Calculations on MgYLuO4 (space group I4mm) with PBE yield an E_f of -3.02 eV/atom.